Simulation summary

In experiments on TiO (phase not stated), the density is 4.93 g/cm³. DFT-PBEsol predicts that TiO [P63/mmc] has a density of 5.650 g/cm³, a mean distance to the nearest neighbour of 2.123 Å, a lattice constant a of 2.819 Å, a lattice constant c of 5.457 Å and a shortest distance from Ti to another atom of 2.123 Å. r2SCAN+rVV10 gives BrPSn [P3m1] a density of 4.731 g/cm³, a mean distance to the nearest neighbour of 2.684 Å, a lattice constant a of 3.875 Å, a lattice constant c of 6.198 Å and a mean distance from the P site to its 3 nearest neighbours of 2.522 Å. As measured, AlAs (zincblende, F-43m) has a density of 3.76 g/cm³. DFT-PBE predicts that B1 aluminium arsenide has a density of 4.532 g/cm³, a mean distance to the nearest neighbour of 2.653 Å, a lattice constant a of 5.305 Å and a shortest distance from Al to another atom of 2.653 Å. DFT-PBE predicts that TaNbCN [Pmm2] has a density of 11.07 g/cm³ and a mean distance to the nearest neighbour of 2.233 Å. DFT-PBE gives AlBIn2N4 [Cm] a density of 5.697 g/cm³, a mean distance to the nearest neighbour of 1.803 Å, a lattice constant a of 11.47 Å, a lattice constant b of 3.214 Å, a lattice constant c of 5.667 Å and a β of the conventional cell of 115.6 °. PBE+D3(BJ) gives SnSTe [P-3m1] a density of 5.762 g/cm³, a mean distance to the nearest neighbour of 2.773 Å, a lattice constant a of 3.846 Å, a lattice constant c of 12.53 Å and a mean distance from the Sn site to its 6 nearest neighbours of 2.960 Å. DFT-r2SCAN gives ordered Ba0.5Sr0.5TiO3 [P4/mmm] a density of 5.589 g/cm³, a mean distance to the nearest neighbour of 2.130 Å, a lattice constant a of 3.956 Å, a lattice constant c of 7.909 Å and a mean distance from the Ti site to its 6 nearest neighbours of 1.978 Å. DFT-PBE predicts that CoAl3 [P4/mmm] has a density of 4.091 g/cm³, a mean distance to the nearest neighbour of 2.546 Å, a lattice constant a of 2.755 Å, a lattice constant c of 7.482 Å and a mean distance from the Co site to its 12 nearest neighbours of 2.569 Å. DFT-r2SCAN gives GeBi2Se2Te2 [I-4m2] a density of 6.875 g/cm³, a mean distance to the nearest neighbour of 2.959 Å, a lattice constant a of 6.002 Å, a lattice constant c of 12.12 Å and a mean distance from the Bi site to its 6 nearest neighbours of 3.014 Å. PBE+D3(BJ) predicts that SSe3SnZr [P3m1] has a density of 5.426 g/cm³, a mean distance to the nearest neighbour of 2.661 Å, a lattice constant a of 3.759 Å, a lattice constant c of 11.98 Å and a mean distance from the Zr site to its 6 nearest neighbours of 2.638 Å. rev-vdW-DF2 predicts that AsMnTe3 [C2/m] has a density of 6.247 g/cm³, a mean distance to the nearest neighbour of 2.628 Å, a lattice constant a of 7.162 Å, a lattice constant b of 11.97 Å, a lattice constant c of 6.726 Å and a β of the conventional cell of 109.0 °. DFT-r2SCAN gives Al2GaSb4Sc [P4/mmm] a density of 5.595 g/cm³, a mean distance to the nearest neighbour of 2.870 Å, a lattice constant a of 4.071 Å, a lattice constant c of 11.74 Å and a mean distance from the Sb site to its 6 nearest neighbours of 2.898 Å.